## orthorhombic Nb1 Os1 Ti1 [Cmcm], (111) slab
r²SCAN results
electron work function: 4.04 eV

## L12 Pd3Sn, (110) slab
LDA results
electron work function: 4.90 eV

## Zr2TaGe2 [P4/mbm], (201) surface
r2SCAN+rVV10 results
electron work function: 4.27 eV

## NbNi3 [Pmmn], (021) surface, no spin
r2SCAN+rVV10 results
electron work function: 4.74 eV

## Y3TaN4 [Cmmm], (201) surface
r2SCAN+rVV10 results
electron work function: 1.81 eV

## hexagonal Cu1 Sr1 [P63/mmc], (0001) slab
r2SCAN+rVV10 results
electron work function: 2.84 eV

## tetragonal Au1 Co14 [P42/mnm], (001) slab
r²SCAN results
electron work function: 4.56 eV

## triclinic Ga2 Mn4 Rh3 [P-1], (010) slab
r²SCAN results
electron work function: 4.58 eV

## marcasite-type OsP2 [Pnnm], (101) slab
r2SCAN+rVV10 results
electron work function: 5.11 eV

## tetragonal Si3 Tc5 [I4/mcm], (321) slab
r²SCAN results
electron work function: 4.58 eV

## Ba2TaS4 [I4/mmm], (110) surface
r2SCAN+rVV10 results
electron work function: 3.68 eV

## orthorhombic As1 Pd1 Tb1 [Pnma], (101) slab
r²SCAN results
electron work function: 2.88 eV